Compound, Symmetry, Case, Functional, Remark, Result
Mo6Nb (10-10) surface, R-3, 3.4 Å thick film, DFT (PBEsol), -, "near-Fermi-level density of states (DOS, window half-width ≈ 0.2 eV) 1.329 states/eV per atom"
CoAl2, P4/mmm, "Si substituting for Al, 1 in 16", DFT (PBEsol), -, "near-Fermi-level density of states (DOS, window half-width ≈ 0.4 eV) 0.467 states/eV per atom"
Ir2Al3, P-3m1, -, DFT (r2SCAN), -, a-axis length 4.178 Å; lattice parameter c 5.123 Å
CdSnAt4, P21/m, -, DFT (r2SCAN), -, average electron effective mass 0.27 m_e
PtAu4, I4/m, "(101) surface, 6.9 Å film", hybrid DFT (HSE06), doubtful, work function Φ 5.2 eV
Ir2TaTi5, P-4m2, "Ru-on-Ir substitution (Ru(Ir)), 1 out of 8", AM05, doubtful: it includes the strain energy of another functional's geometry, ΔE_sub 1.2 eV
ZnRh9W2, P4/mmm, "Li-on-Zn substitution (Li(Zn)), 1 out of 4", r²SCAN+D3(BJ)-ATM, -, ΔE_sub 0.5 eV
ZnCu4La5 (101) surface, P4/mmm, 10.6 Å thick film, r²SCAN+rVV10, -, "near-Fermi-level density of states (DOS, window half-width ≈ 0.2 eV) 0.867 states/eV per atom"
ordered PbSe0.625Te0.375, R-3m, "Li-on-Pb substitution (Li(Pb)) (site 2 of 4), x_Li = 12.5%", DFT (r2SCAN), doubtful, lattice parameter c 86.94 Å
Zn2HgTe3, Imm2, -, MACE-MPA-0 (machine-learned potential), -, lowest optical-branch frequency at the BZ center (negative for an imaginary mode) 33.74 cm-1
SrMg8Zn4, C2/m, "neutral Mg vacancy (12-fold site), 26-atom cell", r²SCAN+D3(BJ), -, "near-Fermi-level density of states (DOS, window half-width ≈ 0.4 eV) 0.375 states/eV per atom"
Ti6CN, P-31c, "neutral C vacancy, 48-atom cell", r²SCAN+rVV10, "doubtful: the average over energy may be far from the value at the Fermi level itself, and can even change the other way", "near-Fermi-level density of states (DOS, window half-width ≈ 0.4 eV) 0.830 states/eV per atom"